Simulation summary

* wurtzite AlN with Zn on 6.25% of the cation sites and compensating vacancies on 2.08% of the N sites, stress-free, one quasi-random Al45Zn3N47 cell: HSE static relative permittivity ε<sub>r</sub> normal to c at constant strain 7.87, κ<sub>33</sub> (static, fixed strain) 9.41
* loss of a C atom from CC(C)NH<sub>2</sub>* to the Co(0001) surface, leaving CCNH<sub>2</sub>* + C*: RPBE//rev-vdW-DF2 E<sub>a</sub> from the adsorbed reactant 1.22 eV
* wurtzite beryllium oxide (P6<sub>3</sub>mc), Ge substituting for Be (Ge<sub>Be</sub>): HSE (remark: a further charge may be stable) highest stable charge q 2 e, q<sub>min</sub> (lowest stable charge state) -4 e
* Co(CO)<sub>4</sub> on Si-terminated CoSi<sub>2</sub>(111) with 3.6 preadsorbed CO per nm², 1.12 nm² cell: rev-vdW-DF2 minimum adsorbate–surface Co–Si distance 2.46 angstrom, shortest Co-Co bond length at the adsorbate/surface interface 2.73 angstrom, minimum adsorbate–surface C–Co distance 1.82 angstrom, minimum adsorbate–surface C–Si distance 2.14 angstrom, minimum adsorbate–surface O–Si distance 1.85 angstrom, maximum Co–C bond distance in the adsorbate 1.85 angstrom
* reaction CHOH* → CH* + OH* on Ru/Si-terminated CsCl-type RuSi(110): optB88-vdW//rev-vdW-DF2 (remark: the same calculation in rev-vdW-DF2 missed its lab check) E<sub>a</sub> from the adsorbed reactant 0.71 eV
* wurtzite-type AlN containing Zr at 6.25% of cation sites and charge-balancing cation vacancies at 2.08% of cation sites, (0001) film at +3% biaxial strain, one quasi-random Al44Zr3N48 cell: DFT-LDA (remark: not checked against measurements) a-axis lattice constant 3.228 angstrom, c lattice parameter 4.790 angstrom
* reaction RhCp(CO)2* → Rh(cyclo[CCHCHCHCH])(CO)2* + H* on Rh(211): r2SCAN+rVV10//rev-vdW-DF2 (remark: the same calculation in rev-vdW-DF2 missed its lab check; the barrier may be too low, as DFT didn't follow the whole path; it probably has a faster way to split; the slab's lower magnetic state isn't used) E<sub>TS</sub> relative to the gas-phase reactant -4.85 eV
* the reaction TaHBr4* + H* → TaBr4* + H2* on Al3Ta(110): non-spin-polarized r2SCAN+rVV10//rev-vdW-DF2 in VASP (remark: the same calculation in rev-vdW-DF2 missed its lab check; these minima needn't be the lowest) forward activation energy from the local minimum immediately preceding the transition state 1.124 eV, reverse barrier from the local minimum just after the transition state 1.405 eV